DFT results

Crystal	Space group	Method	Result
ZnCuAgGeTe4	I-4	r2SCAN+rVV10, quasi-harmonic to first order	α_V/3 at 300 K (r2SCAN) 8.8 ppm/K; r2SCAN average linear TEC in the range 300–1000 K 9.2 ppm/K; thermodynamic Gruneisen parameter γ_th at T = 300 K from the r2SCAN meta-GGA 0.98; r2SCAN thermal pressure coefficient at 300 K 1.38 MPa/K; axial thermal expansivity along a at T = 300 K from r²SCAN 11.1 ppm/K; coefficient of thermal expansion α_b in the b direction at 300 K calculated with r2SCAN 11.1 ppm/K
AuScGe	P6_3mc	r2SCAN, quasi-harmonic to first order	α_V/3 at 300 K (r2SCAN) 12.6 ppm/K; r2SCAN average linear TEC in the range 300–1000 K 13.0 ppm/K; thermodynamic Gruneisen parameter γ_th at T = 300 K from the r2SCAN meta-GGA 1.91; r2SCAN thermal pressure coefficient at 300 K 4.05 MPa/K